{"compound": "tetragonal CaLi2InS4", "space_group": "#121", "method": "r2SCAN+D3(BJ)", "average volume per atom [Å^3/atom]": 20.5}
{"compound": "cubic InNiSb", "space_group": "#216", "method": "TM", "average volume per atom [Å^3/atom]": 19.5}
{"compound": "trigonal Ag2HfBr6", "space_group": "#162", "method": "vdW-DF2", "bulk modulus K [GPa]": 15}
{"compound": "tetragonal Mg3Zn2O5", "space_group": "#139", "system": "under an applied pressure of 12 GPa", "method": "GGA-PBEsol", "remark": "without LO-TO splitting", "maximum zone-center phonon frequency (no LO-TO splitting) [cm^-1]": 649}
{"compound": "monoclinic Ba4P2IBr", "space_group": "#10", "method": "GGA-PBEsol", "calculated minimum vertical band gap [eV]": 1.085}
{"compound": "monoclinic Nb3W5", "space_group": "#5", "method": "r²SCAN", "a [Å]": 5.555, "b-axis lattice constant [Å]": 9.099, "lattice parameter c [Å]": 5.561, "density [g/cm^3]": 15.02, "average nearest-neighbour interatomic distance [Å]": 2.757, "∠(a, c) of the conventional cell [deg]": 109.5}
{"compound": "tetragonal Fe2Co3Pd", "space_group": "#99", "system": "lattice parameters set to Fe2Co3Ni values", "method": "BLYP", "near-Fermi-level density of states (DOS, window half-width ≈ 0.2 eV) [states/eV per atom]": 1.040, "DOS spin polarization near E_F [%]": -54.88, "maximum spin magnetic moment on a single atom [μ_B]": 2.460}
{"compound": "tetragonal MgCd3S4", "space_group": "#121", "method": "HSE", "E_form [eV per atom]": -0.98}
{"compound": "Mg4RhNi", "space_group": "I422", "method": "r2SCAN+rVV10", "polarization-averaged intraband plasma energy [eV]": 5.701, "unscreened plasma energy in the basal plane [eV]": 6.213, "ħω_p,c [eV]": 4.507, "product of resistivity and electron mean free path, averaged over directions [10⁻¹⁶ Ω m²]": 11.99, "basal-plane ρλ [10⁻¹⁶ Ω m²]": 10.21, "product of resistivity and electron mean free path along the c direction [10⁻¹⁶ Ω m²]": 18.40}
{"compound": "trigonal MoVS3Se", "space_group": "#156", "method": "r2SCAN+D3(BJ)", "lowest ω_opt(Γ) (< 0 if imaginary) [cm^-1]": 31.98}
{"compound": "CsGaS2-mC16", "space_group": "C2/c", "method": "DD-r2SCANH+SOC", "calculated band-gap energy [eV]": 5.51}
{"compound": "Mo2Si2C", "space_group": "P63/mmc", "method": "PET-OMAD-S (machine-learned potential)", "average volume per atom [Å^3/atom]": 13.4}